Simulation summary

rhombohedral NaGeH₃ (No. 160) / r2SCAN meta-GGA / calculated E_gap: 2.96 eV
monoclinic lanthanum magnesium rhenium oxide La₂MgReO₆ (No. 14) / r2SCAN meta-GGA / calculated E_gap: 1.56 eV